First-principles data

We ran HSE06 (partly with r2SCAN force constants) + T-matrix and Boltzmann transport on O at a substitutional site (OGe) in Ge (neutral, O relaxed off-center, defect concentration 1 × 10²⁰ cm⁻³) (remark: the same calculation in r2SCAN missed its lab check; from a small supercell, whose images affect the defect strongly; rough, as an atom is too loosely held to be harmonic; rough, as it relaxed to another structure than r2SCAN's; that move may be an artifact of one k-point; rough, as its distortion may be an artifact of one k-point) and found that its ⟨τ$_{ph}$-def⁻¹⟩ at 0.5 THz (mass difference only) is 0.0062 ns⁻¹, its ⟨τ$_{ph}$-def⁻¹⟩ at 1 THz (mass difference only) is 0.10 ns⁻¹, its ⟨τ$_{ph}$-def⁻¹⟩ at 1.5 THz (mass difference only) is 0.57 ns⁻¹, its ⟨τ$_{ph}$-def⁻¹⟩ at 2 THz (mass difference only) is 3.3 ns⁻¹, its ⟨τ$_{ph}$-def⁻¹⟩ at 3 THz (mass difference only) is 23 ns⁻¹ and its ⟨τ$_{ph}$-def⁻¹⟩ at 4 THz (mass difference only) is 40 ns⁻¹.
When Sr at the C position (SrC) in 3C-SiC in F-43m, no. 216 (1E20 defects/cc, defect charge +4, free-carrier scattering off) is calculated with HSE06 (partly with r2SCAN force constants) + T-matrix and Boltzmann transport (remark: the same calculation in r2SCAN missed its lab check on dopants that give free carriers; from a small supercell, whose images affect the defect strongly; rough, as an atom is too loosely held to be harmonic), the ⟨τ$_{ph}$-def⁻¹⟩ at 2 THz (mass difference only) is 0.57 ns⁻¹, the ⟨τ$_{ph}$-def⁻¹⟩ at 3 THz (mass difference only) is 4.0 ns⁻¹, the ⟨τ$_{ph}$-def⁻¹⟩ at 4 THz (mass difference only) is 22 ns⁻¹, the ⟨τ$_{ph}$-def⁻¹⟩ at 6 THz (mass difference only) is 310 ns⁻¹, the ⟨τ$_{ph}$-def⁻¹⟩ at 8 THz (mass difference only) is 100 ns⁻¹ and the ⟨τ$_{ph}$-def⁻¹⟩ at 12 THz (mass difference only) is 64 ns⁻¹.
When Au at the Zn position (AuZn) in ZnO (q = -1, Au relaxed off-site, no electron–phonon scattering, defect density 1e20 cm⁻³) is calculated with HSE06 (partly with r2SCAN force constants) + T-matrix and Boltzmann transport (remark: the same calculation in r2SCAN missed its lab check on dopants that give free carriers), the ⟨τ$_{ph}$-def⁻¹⟩ at 1.5 THz (mass difference only) is 8.1 ns⁻¹, the ⟨τ$_{ph}$-def⁻¹⟩ at 2 THz (mass difference only) is 68 ns⁻¹, the ⟨τ$_{ph}$-def⁻¹⟩ at 3 THz (mass difference only) is 34 ns⁻¹ and the ⟨τ$_{ph}$-def⁻¹⟩ at 4 THz (mass difference only) is 29 ns⁻¹.
We ran r2SCAN + T-matrix and Boltzmann transport on B at the Al position (BAl) in cubic AlP (with 1 × 10²⁰ cm⁻³ of charge-neutral defects) (remark: this method missed its lab check) and found that its ⟨τ$_{ph}$-def⁻¹⟩ at 1 THz (mass difference only) is 0.012 ns⁻¹, its ⟨τ$_{ph}$-def⁻¹⟩ at 1.5 THz (mass difference only) is 0.062 ns⁻¹, its ⟨τ$_{ph}$-def⁻¹⟩ at 2 THz (mass difference only) is 0.21 ns⁻¹, its ⟨τ$_{ph}$-def⁻¹⟩ at 3 THz (mass difference only) is 1.5 ns⁻¹, its ⟨τ$_{ph}$-def⁻¹⟩ at 4 THz (mass difference only) is 7.5 ns⁻¹ and its ⟨τ$_{ph}$-def⁻¹⟩ at 6 THz (mass difference only) is 33 ns⁻¹.
We ran r2SCAN + T-matrix and Boltzmann transport on H at the O position (HO) in ZnInGaO$_{4}$ in R3m, no. 160 (ordered configuration, Ga1Zn3-coordinated O site, defect charge +1, 1×10²⁰ defects per cm³, scattering by free carriers not included) (remark: this method missed its lab check on dopants that give free carriers; the real, disordered material conducts heat much less well) and found that its ⟨τ$_{ph}$-def⁻¹⟩ at 0.5 THz (mass difference only) is 0.00026 ns⁻¹, its ⟨τ$_{ph}$-def⁻¹⟩ at 1 THz (mass difference only) is 0.0041 ns⁻¹, its ⟨τ$_{ph}$-def⁻¹⟩ at 1.5 THz (mass difference only) is 0.020 ns⁻¹, its ⟨τ$_{ph}$-def⁻¹⟩ at 2 THz (mass difference only) is 0.066 ns⁻¹, its ⟨τ$_{ph}$-def⁻¹⟩ at 3 THz (mass difference only) is 0.47 ns⁻¹ and its ⟨τ$_{ph}$-def⁻¹⟩ at 4 THz (mass difference only) is 0.92 ns⁻¹.
We ran r2SCAN + T-matrix and Boltzmann transport on Mo on B's site in cubic BAs in F-43m (charge -1, no free-carrier scattering, 1e20 defects/cm³) (remark: this method missed its lab check on dopants that give free carriers) and found that its ⟨τ$_{ph}$-def⁻¹⟩ at 1.5 THz (mass difference only) is 0.35 ns⁻¹, its ⟨τ$_{ph}$-def⁻¹⟩ at 2 THz (mass difference only) is 1.4 ns⁻¹, its ⟨τ$_{ph}$-def⁻¹⟩ at 3 THz (mass difference only) is 15 ns⁻¹, its ⟨τ$_{ph}$-def⁻¹⟩ at 4 THz (mass difference only) is 94 ns⁻¹, its ⟨τ$_{ph}$-def⁻¹⟩ at 6 THz (mass difference only) is 32 ns⁻¹ and its ⟨τ$_{ph}$-def⁻¹⟩ at 8 THz (mass difference only) is 33 ns⁻¹.
We ran PBEsol (partly with r2SCAN force constants) + T-matrix and Boltzmann transport on O at the N position (ON) in AlN (1E20 defects/cc, defect charge +1, free-carrier scattering off) (remark: the same calculation in r2SCAN missed its lab check on dopants that give free carriers) and found that its ⟨τ$_{ph}$-def⁻¹⟩ at 2 THz (mass difference only) is 0.00071 ns⁻¹, its ⟨τ$_{ph}$-def⁻¹⟩ at 3 THz (mass difference only) is 0.0036 ns⁻¹, its ⟨τ$_{ph}$-def⁻¹⟩ at 4 THz (mass difference only) is 0.012 ns⁻¹, its ⟨τ$_{ph}$-def⁻¹⟩ at 6 THz (mass difference only) is 0.075 ns⁻¹, its ⟨τ$_{ph}$-def⁻¹⟩ at 8 THz (mass difference only) is 0.26 ns⁻¹ and its ⟨τ$_{ph}$-def⁻¹⟩ at 12 THz (mass difference only) is 0.16 ns⁻¹.
When Rh on Al's site in α-Al2O3 in R-3c (neutral, 1e20 defects/cm³) is calculated with HSE06 (partly with r2SCAN force constants) + T-matrix and Boltzmann transport (remark: the same calculation in r2SCAN missed its lab check), the ⟨τ$_{ph}$-def⁻¹⟩ at 2 THz (mass difference only) is 0.75 ns⁻¹, the ⟨τ$_{ph}$-def⁻¹⟩ at 3 THz (mass difference only) is 6.1 ns⁻¹, the ⟨τ$_{ph}$-def⁻¹⟩ at 4 THz (mass difference only) is 45 ns⁻¹, the ⟨τ$_{ph}$-def⁻¹⟩ at 6 THz (mass difference only) is 180 ns⁻¹, the ⟨τ$_{ph}$-def⁻¹⟩ at 8 THz (mass difference only) is 79 ns⁻¹ and the ⟨τ$_{ph}$-def⁻¹⟩ at 12 THz (mass difference only) is 41 ns⁻¹.